PBEsol predicts that the (001) face of yttrium orthoaluminate in Pnma (thickness t = 10.3 Å) has an IP of 6.07 eV.
HSE06 predicts that the (100) surface of CaYSe2F in P4/nmm (4.0 Å film) has an IP of 5.81 eV.
SG4 predicts that the (11-20) surface of In4PSb3 in R3m (11.2 Å film) has an IP of 4.54 eV.
HSE06 gives the (001) face of BiRhO<sub>3</sub> in Pnma (thickness t = 8.0 Å) an IP of 4.73 eV.
PBEsol gives the (11-20) surface of BiGaTeO6 in P312 (7.8 Å film) an IP of 7.13 eV.
HLE17 gives a sheet of SrMgBiI in R-3m (1 layer) an IP of 6.11 eV.
HSEsol predicts that an ultrathin sheet of SnInSbTe<sub>4</sub> in R3m (thickness of 2 layers) (remark: doubtful) has an IP of 5.48 eV.
HSE06 gives the (010) face of Cu<sub>2</sub>CdSiSSe<sub>3</sub> in Cm (thickness t = 11.9 Å) an IP of 6.15 eV.